## iron gallium antimonide Fe4GaSb12 in #204
r2SCAN results
sizes of spin moments (with spin-orbit coupling, Fe): 1.68 μB

## Hf2MnCo6 intermetallic in #69
r2SCAN results
sizes of spin moments (with spin-orbit coupling, Hf): 0.31 μB
sizes of spin moments (with spin-orbit coupling, Mn): 2.92 μB
net spin moment (with spin-orbit coupling): 11.22 μB per formula unit

## W2CrIr9 intermetallic in #123
r2SCAN results
sizes of spin moments (with spin-orbit coupling, Cr): 2.87 μB
net spin moment (with spin-orbit coupling): 2.71 μB per formula unit

## protactinium plutonium oxide PaPuO4 in #166
r2SCAN results
sizes of spin moments (with spin-orbit coupling, Pu): 4.20 μB

## YMnPaO6 in P312
r²SCAN+U results
sizes of spin moments (with spin-orbit coupling, Mn): 2.65 μB

## CeIr2Zn20 intermetallic in #227
r2SCAN results
sizes of spin moments (with spin-orbit coupling, Ce): 0.29 μB
net spin moment (with spin-orbit coupling): 0.26 μB per formula unit

## mercury titanium vanadium iodide HgTiVI6 in #149
r²SCAN+U+rVV10 results
sizes of spin moments (with spin-orbit coupling, Ti): 0.19 μB
sizes of spin moments (with spin-orbit coupling, V): 2.64 μB
net spin moment (with spin-orbit coupling): 3.01 μB per formula unit

## rubidium potassium plutonium bromide RbKPuBr6 in #163
r²SCAN+rVV10 results
sizes of spin moments (with spin-orbit coupling, Pu): 3.81 μB
net spin moment (with spin-orbit coupling): 3.86 μB per formula unit

## yttrium scandium telluride YScTe in #129
r²SCAN+rVV10 results
sizes of spin moments (with spin-orbit coupling, Sc): 0.47 μB

## rubidium sodium uranium selenide Rb3NaU3Se8 in #12
r²SCAN+rVV10 results
sizes of spin moments (with spin-orbit coupling, U): 1.88 μB
net spin moment (with spin-orbit coupling): 5.69 μB per formula unit

## Rb2Rh(IO3)6 in #148
r2SCAN results
sizes of spin moments (with spin-orbit coupling, Rh): 0.51 μB

## nickel cobalt tin fluoride NiCoSnF6 in #149
r²SCAN+U results
sizes of spin moments (with spin-orbit coupling, Ni): 1.75 μB
sizes of spin moments (with spin-orbit coupling, Co): 2.64 μB

## rubidium iron uranium sulfide RbFeUS3 in #63
r2SCAN results
sizes of spin moments (with spin-orbit coupling, Fe): 2.91 μB
sizes of spin moments (with spin-orbit coupling, U): 1.90 μB
net spin moment (with spin-orbit coupling): 1.10 μB per formula unit

## Rb4Y3PuO8 in R-3m
r2SCAN results
sizes of spin moments (with spin-orbit coupling, Pu): 4.19 μB
net spin moment (with spin-orbit coupling): 4.85 μB per formula unit

## potassium plutonium zirconium selenide K2Pu2ZrSe6 in #12
r²SCAN+rVV10 results
sizes of spin moments (with spin-orbit coupling, Pu): 4.62 μB
net spin moment (with spin-orbit coupling): 9.72 μB per formula unit

## InPuOTe2 in #129
r²SCAN+rVV10 results
sizes of spin moments (with spin-orbit coupling, Pu): 3.97 μB
net spin moment (with spin-orbit coupling): 4.44 μB per formula unit